Calculated properties

Al in place of Zr paired with a vacancy of O at the 180° domain wall on (010) in polar orthorhombic (Pca21) ZrO2, with the tetragonal pattern reversed and the polar layers in register, which is locally Pbca, charge +1, defect at (0, 0, 0) and (-0.25, -0.25, -0.25) of the non-polar parent's cell, 3-fold O site, one defect per 54 Å² of wall, wall moving with oxygen crossing the cation plane by r²SCAN+rVV10 (remark: not checked against measurements; the defect partly reverses its neighbours; the defect changes its form as the wall passes; a layer can be half reversed, so the wall's places are only nominal; a lower form, in which an atom hops or much of the host moves, isn't counted; uncorrected for its images' field, which can attract the wall) => energy barrier for the DW to step through the point defect, easy direction of motion 0.544 eV, domain-wall step barrier through the defect, harder direction 0.664 eV, highest overall energy barrier for domain-wall motion past the defect in the easier direction 1.003 eV, Ea for domain-wall motion past the defect (overall, hard direction) 1.405 eV
Mg in place of Hf at the 180° domain wall on (100) in polar orthorhombic (Pca21) HfO2, with the tetragonal pattern kept and the polar layers in register, charge -2, defect at (0, 0, 0) of the non-polar parent's cell, one defect per 51 Å² of wall, wall moving with oxygen staying in its cation tetrahedron by LDA on r²SCAN+rVV10 geometries (remark: not checked against measurements; the fixed cell favours places midway through a step; depends on the cell's width; uncorrected for its images' field, which can attract the wall) => energy barrier for the DW to step through the point defect, easy direction of motion 0.330 eV, domain-wall step barrier through the defect, harder direction 0.333 eV, highest overall energy barrier for domain-wall motion past the defect in the easier direction 0.364 eV, Ea for domain-wall motion past the defect (overall, hard direction) 0.367 eV